Computed values

Compound & Space group & Case & Functional & Remark & Result \\
\hline
Pb₂ZrTiO₆ & R3m & arsenic interstitial defect & DD-RSH-CAM & a lower state may be missing; an unsure finite-size correction; this method missed its lab check & transition level above valence band (+5/+3) 2.28 eV; transition level below conduction band (+5/+3) 2.11 eV \\
CuAu-ordered Ga₀.₅Al₀.₅As & - & boron interstitial defect, atomically ordered alloy & DD-RSH-CAM & a lower state may be missing; a charge may not be stable; this method missed its lab check & transition level above valence band (+3/+1) 0.01 eV; transition level below conduction band (+3/+1) 2.02 eV; transition level above valence band (-1/-2) 1.99 eV; transition level below conduction band (-1/-2) 0.04 eV \\
an adatom of Ti on free-standing monolayer PdS2 (pentagonal) & - & - & r2SCAN+rVV10 & such values missed their lab check & transition level above valence band (+1/0) -0.91 eV; transition level below conduction band (+1/0) 2.34 eV; transition level relative to the vacuum level (+1/0) -6.66 eV; transition level above valence band (0/-1) 1.24 eV; transition level below conduction band (0/-1) 0.20 eV; transition level relative to the vacuum level (0/-1) -4.52 eV \\
an extra Cu atom in porous organosilicate glass (SiCOH) with two methyl groups to three Si & - & mean over cells' lowest sites & r²SCAN & not checked against measurements; the glass is a bond-switching model & transition level above valence band (+1/-1) 4.10 eV \\
ferroelectric LiNbO3 & R3c & interstitial P & r2SCAN with HSE06 band edges & a lower state may be missing; an unsure finite-size correction; the host's gap is unsure & transition level above valence band (+5/+3) 2.89 eV; transition level below conduction band (+5/+3) 2.14 eV \\
O interstitial in amorphous In-Ga-O (In:Ga = 2:1) & - & O_a–O_b peroxo species when q = 0, r(O_a–In) = 2.26, 2.35 Å, r(O_b–Ga) = 1.93 Å, r(O_b–In) = 2.21, 2.40 Å & HSE & a learned potential made the glass; not checked against measurements, and a related check on crystals missed; one site in one model; includes a lasting rearrangement of the glass & transition level above valence band (0/-2) 1.38 eV \\
N on O's site in amorphous In-Ga-Zn oxide (In:Ga:Zn = 1:4:1) & - & mean over sites & r²SCAN & a learned potential made the glass; not checked against measurements, and a related check on crystals missed & transition level above valence band (+1/-1) 0.92 eV \\
ordered Hf₀.₅Zr₀.₅O₂ & Pc & aluminum–nitrogen complex (Al_Zr–N_O), alloy with ordered site occupancies, energetically preferred defect structure taken separately for each charge & r²SCAN & not checked against measurements & transition level above valence band (+1/-1) 1.53 eV; pressure coefficient of the transition level's height above the valence band (+1/-1) -7 meV/GPa; pressure coefficient of the transition level's depth below the conduction band (+1/-1) 20 meV/GPa \\
greenockite (CdS) & - & phosphorus incorporated on the sulfur sublattice & HSE & not checked against measurements & transition level above valence band (+3/+1) 0.47 eV; transition level below conduction band (+3/+1) 1.76 eV \\
Ti_Hf point defect in suspended monolayer 1T-HfS₂ & - & - & r2SCAN+rVV10+SOC & such values missed their lab check & transition level above valence band (-1/-2) 2.08 eV; transition level below conduction band (-1/-2) -0.52 eV; transition level relative to the vacuum level (-1/-2) -4.56 eV \\
rutile GeO₂ & - & boron interstitial defect & DD-RSH-CAM + a hydrogenic model with r2SCAN's band mass & a lower state may be missing; the host's gap may be too wide; this method missed its lab check & transition level above valence band (+1/0) 5.21 eV; transition level below conduction band (+1/0) 0.02 eV \\
CaF₂ & Fm-3m & ruthenium interstitial defect & DD-RSH-CAM & a lower state may be missing; less sure for a partly filled d or f shell; the carriers may be the host's own; a charge may not be stable; the host's gap may be too wide; this method missed its lab check & transition level above valence band (+4/+3) 3.41 eV; transition level below conduction band (+4/+3) 9.93 eV \\